Simulation summary

Compound  Case  Theory  Al-N bond distance (bond that forms during the reaction) [angstrom]  MBO(Al–N) for the bond formed during the reaction
the reactant complex of the gas-phase ligand exchange Ta((CH3)3CN)(N(CH3)2)3 + Al(CH3)3 → Ta((CH3)3CN)(N(CH3)2)2(CH3) + Al(N(CH3)2)(CH3)2  singlet  ωB97X-D3(BJ)  2.03  0.45